Calculated properties

Compound	Symmetry	Case	Functional	Remark	Result
tetragonal LaMo2Si2C	P4/mmm	+1.6% uniaxial deformation along [110]	r²SCAN	without LO-TO splitting	top zone-centre optical mode 499 cm-1
hexagonal IrRhZn4Si2	P-6m2	-	LDA	-	N(E) within ~0.2 eV of EF 0.178 states/eV per atom
hexagonal WTiS2Se2	P-6m2	-	SevenNet-l3i5 (machine-learned potential)	doubtful: it includes the strain energy of another functional's geometry	formation energy from the elements -0.87 eV per atom
cubic Cs2LiSb	F-43m	-	r²SCAN	-	hole effective mass (harmonic mean over directions) 0.852 m0